First-principles data

formula & space group & functional & theoretical energy gap [eV] \\
\hline
CsInI2 & C2/c & DFT-HSE06 & 3.00 \\